Computed values

Ba2Pd4AgSb3 in P-4m2, no. 115, (001) surface, terminated by Ba over Sb
functional: DFT-r2SCAN
work function: 1.69 eV

Ca2Sb in I4/mmm, no. 139, (103) surface, terminated by Ca over Ca and Sb
functional: r²SCAN+rVV10
work function: 2.77 eV

VAs2 in C2/m, no. 12, (10-1) surface, terminated by As over As and V
functional: DFT-r2SCAN
work function: 5.09 eV

Y2RuZn in P4/mmm, no. 123, (001) surface, terminated by Zn over Y
functional: DFT-r2SCAN
work function: 4.01 eV

CaSi2 in I41/amd, (001) surface, ending in Ca over Si
functional: DFT-r2SCAN
work function: 2.01 eV

TaNb5Sb2 in P-4m2, (001) surface, ending in Nb over Nb2Sb
functional: DFT-r2SCAN
work function: 3.53 eV

TaGa3 in I4/mmm, (101) surface, ending in half a plane of Ga over Ga and Ta
functional: DFT-r2SCAN
work function: 4.35 eV

CaYRh2Zn in Imm2, (001) surface, ending in Ca over Rh2Zn
functional: DFT-r2SCAN
work function: 2.19 eV

SrNiGe2 in Cmcm, no. 63, (110) surface, terminated by Sr over Ge
functional: DFT-r2SCAN
work function: 2.72 eV

CrPdP in P-62m, no. 189, (0001) surface, terminated by Cr3P over Pd3P2
functional: DFT-r2SCAN
work function: 3.97 eV

Y4IrTe2Se in P2/m, no. 10, (10-1) surface, terminated by Y over TeSe
functional: r²SCAN+rVV10
work function: 2.89 eV

Sc2WMn3 in C2/m, no. 12, (001) surface, terminated by Sc over WMn2
functional: DFT-r2SCAN
work function: 2.60 eV

Ba2NbO4 in I4/mmm, no. 139, (101) surface, terminated by O over Ba
functional: DFT-r2SCAN
work function: 1.52 eV

Chevrel-phase SrMo6S8, (10-11) surface, terminated by Sr over S
functional: DFT-r2SCAN
work function: 2.57 eV

Dy2Mo3Si4 in P21/c, no. 14, (100) surface, terminated by Si over Dy
functional: DFT-r2SCAN
work function: 4.16 eV

BaBi3 in Pm-3m, (110) surface, ending in 2 Bi over BaBi
functional: r²SCAN+rVV10
work function: 4.02 eV

Cu2HfIn in Fm-3m, no. 225, (111) surface, terminated by half a plane of In over Cu
functional: DFT-r2SCAN
work function: 4.67 eV

SrPdAgGe2 in I-4m2, no. 119, (101) surface, terminated by half a plane of Sr over Ag
functional: DFT-r2SCAN
work function: 2.62 eV

rhombohedral Cr2Se3, (0001) surface, terminated by half a plane of Cr over 3 Se
functional: DFT-r2SCAN
work function: 4.79 eV

Ba2MnIr3O12 in R-3m, no. 166, (10-11) surface, terminated by O over 0.5 O (out of 2 O) and Ba
functional: DFT-r2SCAN
work function: 4.10 eV

rock-salt HfC in Fm-3m, (110) surface, ending in half a plane of HfC over HfC
functional: DFT-r2SCAN
work function: 3.87 eV
measured: HfC (Fm-3m): work function = 3.3 eV (approximate value)

MnGaAl in P42/mmc, no. 131, (100) surface, terminated by GaAl over Mn2GaAl
functional: DFT-r2SCAN
work function: 4.55 eV

La2Zn17 in R-3m, no. 166, (01-12) surface, terminated by half a plane of Zn over La
functional: DFT-r2SCAN
work function: 3.80 eV

CsCl-type LaAg, (111) surface, terminated by half a plane of Ag over La
functional: DFT-r2SCAN
work function: 2.78 eV

ThCr2Si2-type SrPd2Sb2, (101) surface, terminated by half a plane of Sr over Pd
functional: DFT-r2SCAN
work function: 2.85 eV

Fe6Al2B in P-62m, (11-20) surface, ending in 2 Fe over Al2B
functional: DFT-r2SCAN
work function: 3.93 eV

AgInCr4Se8 in F-43m, (110) surface, ending in Cr over 2 Se
functional: DFT-r2SCAN
work function: 4.77 eV

FeCo3Ga2 in P4/mmm, (100) surface, ending in FeGa2 over 3 Co
functional: DFT-r2SCAN
work function: 4.00 eV

Sc3AgAl3Si2 in P-62m, no. 189, (10-10) surface, terminated by half a plane of ScAgAl over Al
functional: DFT-r2SCAN
work function: 3.83 eV

AlTiN2 in P4/mmm, (110) surface, ending in AlTiN2 over AlTiN2
functional: DFT-r2SCAN
work function: 2.43 eV

Ba6Ga5N in R-3c, no. 167, (10-14) surface, terminated by Ba over Ba and 2 Ga
functional: DFT-r2SCAN
work function: 2.27 eV

Y2Pt in Pnma, no. 62, (100) surface, terminated by half a plane of Y over Y
functional: DFT-r2SCAN
work function: 2.75 eV